Simulation summary

With r²SCAN, we obtain for CaPdF₆ (calcium palladium fluoride) (No. 163) an avg. Bader charge (Ca) of 1.73 e, an avg. Bader charge (Pd) of 1.94 e and an avg. Bader charge (F) of -0.61 e. With r2SCAN+rVV10, we obtain for Rb2LiGaCl6 (P-3m1) an avg. Bader charge (Rb) of 0.88 e, an avg. Bader charge (Li) of 0.90 e, an avg. Bader charge (Ga) of 1.68 e and an avg. Bader charge (Cl) of -0.73 e. With r²SCAN, we obtain for La₅AuGe₂ (lanthanum gold germanide) (No. 140) an avg. Bader charge (La) of 1.09 e, an avg. Bader charge (Au) of -1.98 e and an avg. Bader charge (Ge) of -1.74 e. Calculations on BiAlTaO₆ (bismuth aluminum tantalum oxide) (No. 149) with r²SCAN yield an avg. Bader charge (Bi) of 2.30 e, an avg. Bader charge (Al) of 2.59 e, an avg. Bader charge (Ta) of 3.01 e and an avg. Bader charge (O) of -1.32 e.